{"formula": "gas-phase silyl group transfer between WOCl4 and SiH2Cl2 producing WO(SiHCl2)Cl3 and HCl", "xc": "transition-state theory with Eckart tunneling on PW6B95-D3(BJ)//ωB97X-D3(BJ) (ωB97X-V for some structures)", "remark": "not checked against measurements", "log10(k_∞/cm³ molecule⁻¹ s⁻¹) at 100 °C": -33.3, "log10(k_∞/cm³ molecule⁻¹ s⁻¹) at 200 °C": -29.4, "log10(k_∞/cm³ molecule⁻¹ s⁻¹) at 300 °C": -26.7, "log10(k_∞/cm³ molecule⁻¹ s⁻¹) at 400 °C": -24.8}
{"formula": "gas-phase reaction SiCl(CH3)3 + Si(O)(OSiH3)3 → SiCl(CH2)(CH3)2 + Si(OH)(OSiH3)3", "case": "second reactant: a molecular model of a non-bridging oxygen, which is an Si-O radical; surface modeled: silica", "xc": "transition-state theory with Eckart tunneling on PBE0-D3(BJ)//ωB97X-D3(BJ)", "remark": "not checked against measurements; overstated, as the saddle lies below the reactants", "log10(k_∞/cm³ molecule⁻¹ s⁻¹) at 100 °C": -13.2, "log10(k_∞/cm³ molecule⁻¹ s⁻¹) at 200 °C": -13.9, "log10(k_∞/cm³ molecule⁻¹ s⁻¹) at 300 °C": -14.4, "log10(k_∞/cm³ molecule⁻¹ s⁻¹) at 400 °C": -14.7}
{"formula": "metathesis reaction Ta(CH3)3Cl2 + Si2H6 → TaH(CH3)3Cl + SiH3SiH2Cl in the gas phase", "xc": "transition-state theory with Eckart tunneling on r2SCAN-D4//ωB97X-D3(BJ)", "remark": "not checked against measurements", "log10(k_∞/cm³ molecule⁻¹ s⁻¹) at 100 °C": -30.1, "log10(k_∞/cm³ molecule⁻¹ s⁻¹) at 200 °C": -26.8, "log10(k_∞/cm³ molecule⁻¹ s⁻¹) at 300 °C": -24.6, "log10(k_∞/cm³ molecule⁻¹ s⁻¹) at 400 °C": -23.0}
{"formula": "gas-phase reaction MoOF4 + SiH3OH → Mo(OSiH3)(OH)F4", "case": "second reactant: a molecular model of a lone silanol, in its smallest model; surface modeled: silica", "xc": "transition-state theory with Eckart tunneling on CCSD(T)//ωB97X-D3(BJ) (ωB97X-V for some structures)", "remark": "not checked against measurements; its basis overbinds saddles with such heavy atoms, so the barrier is probably too low", "log10(k_∞/cm³ molecule⁻¹ s⁻¹) at 100 °C": -28.1, "log10(k_∞/cm³ molecule⁻¹ s⁻¹) at 200 °C": -25.4, "log10(k_∞/cm³ molecule⁻¹ s⁻¹) at 300 °C": -23.6, "log10(k_∞/cm³ molecule⁻¹ s⁻¹) at 400 °C": -22.2}
{"formula": "the gas-phase reaction WF6 + cyclo[NHSiH2NHSiH2] → W(cyclo[NSiH2NHSiH2])F5 + HF", "case": "second reactant: a molecular model of a silazane ring of two Si; surface modeled: silicon nitride", "xc": "transition-state theory with Eckart tunneling on ωB97M-V//ωB97X-D3(BJ)", "remark": "not checked against measurements; a structure keeps a stray imaginary mode", "log10(k_∞/cm³ molecule⁻¹ s⁻¹) at 100 °C": -26.5, "log10(k_∞/cm³ molecule⁻¹ s⁻¹) at 200 °C": -24.0, "log10(k_∞/cm³ molecule⁻¹ s⁻¹) at 300 °C": -22.4, "log10(k_∞/cm³ molecule⁻¹ s⁻¹) at 400 °C": -21.2}
{"formula": "the gas-phase protolysis SiH3N(CH3)2 + N2H4 → SiH3NHNH2 + HN(CH3)2", "xc": "transition-state theory with Eckart tunneling on PBE0-D3(BJ)//ωB97X-D3(BJ)", "remark": "the same calculation in ωB97M-V missed its lab check on rates", "log10(k_∞/cm³ molecule⁻¹ s⁻¹) at 100 °C": -26.4, "log10(k_∞/cm³ molecule⁻¹ s⁻¹) at 200 °C": -24.1, "log10(k_∞/cm³ molecule⁻¹ s⁻¹) at 300 °C": -22.5, "log10(k_∞/cm³ molecule⁻¹ s⁻¹) at 400 °C": -21.3}
{"formula": "metathesis reaction RuCl2(CO)3 + AlH3 → RuHCl(CO)3 + AlH2Cl in the gas phase", "xc": "transition-state theory with Eckart tunneling on PW6B95-D3(BJ)//ωB97X-D3(BJ)", "remark": "not checked against measurements; in ωB97M-V at 300 °C it's limited by collisions, so only an upper bound; overstated, as the saddle lies below the reactants; the pair may be trapped as a complex", "log10(k_∞/cm³ molecule⁻¹ s⁻¹) at 100 °C": -9.4, "log10(k_∞/cm³ molecule⁻¹ s⁻¹) at 200 °C": -9.3, "log10(k_∞/cm³ molecule⁻¹ s⁻¹) at 300 °C": -9.3, "log10(k_∞/cm³ molecule⁻¹ s⁻¹) at 400 °C": -9.2}
{"formula": "metathesis reaction SiH2Cl2 + AlCl3 → SiHCl3 + AlHCl2 in the gas phase", "xc": "transition-state theory with Eckart tunneling on ωB97M-V//ωB97X-D3(BJ)", "remark": "not checked against measurements", "log10(k_∞/cm³ molecule⁻¹ s⁻¹) at 100 °C": -24.3, "log10(k_∞/cm³ molecule⁻¹ s⁻¹) at 200 °C": -22.3, "log10(k_∞/cm³ molecule⁻¹ s⁻¹) at 300 °C": -21.0, "log10(k_∞/cm³ molecule⁻¹ s⁻¹) at 400 °C": -20.1}
{"formula": "vapor-phase abstraction reaction of AlCl3 with hydrogen atoms producing AlCl2 and HCl", "xc": "transition-state theory with Eckart tunneling on ωB97M-V//ωB97X-D3(BJ)", "log10(k_∞/cm³ molecule⁻¹ s⁻¹) at 100 °C": -19.7, "log10(k_∞/cm³ molecule⁻¹ s⁻¹) at 200 °C": -17.7, "log10(k_∞/cm³ molecule⁻¹ s⁻¹) at 300 °C": -16.3, "log10(k_∞/cm³ molecule⁻¹ s⁻¹) at 400 °C": -15.4}
{"formula": "gas-phase reaction H2O + Si(NH2)(OSiH3)3 → NH3 + Si(OH)(OSiH3)3", "case": "second reactant: a molecular model of an amino group on oxide; surface modeled: silicon oxynitride", "xc": "transition-state theory with Eckart tunneling on r2SCAN-D4//ωB97X-D3(BJ)", "remark": "not checked against measurements", "log10(k_∞/cm³ molecule⁻¹ s⁻¹) at 100 °C": -27.2, "log10(k_∞/cm³ molecule⁻¹ s⁻¹) at 200 °C": -24.6, "log10(k_∞/cm³ molecule⁻¹ s⁻¹) at 300 °C": -22.9, "log10(k_∞/cm³ molecule⁻¹ s⁻¹) at 400 °C": -21.7}
{"formula": "the gas-phase oxidative addition Ru(CO)4 + H2O → RuH(OH)(CO)4", "xc": "transition-state theory with Eckart tunneling on ωB97M-V//ωB97X-D3(BJ)", "remark": "this method missed its lab check on rates; may be far slower at low pressure", "log10(k_∞/cm³ molecule⁻¹ s⁻¹) at 100 °C": -23.4, "log10(k_∞/cm³ molecule⁻¹ s⁻¹) at 200 °C": -21.4, "log10(k_∞/cm³ molecule⁻¹ s⁻¹) at 300 °C": -20.0, "log10(k_∞/cm³ molecule⁻¹ s⁻¹) at 400 °C": -18.9}
{"formula": "metathesis reaction TaCl5 + SiH2I2 → TaCl4I + SiH2ClI in the gas phase", "xc": "transition-state theory with Eckart tunneling on PBE0-D3(BJ)//ωB97X-D3(BJ)", "remark": "not checked against measurements", "log10(k_∞/cm³ molecule⁻¹ s⁻¹) at 100 °C": -23.9, "log10(k_∞/cm³ molecule⁻¹ s⁻¹) at 200 °C": -22.1, "log10(k_∞/cm³ molecule⁻¹ s⁻¹) at 300 °C": -20.9, "log10(k_∞/cm³ molecule⁻¹ s⁻¹) at 400 °C": -20.1}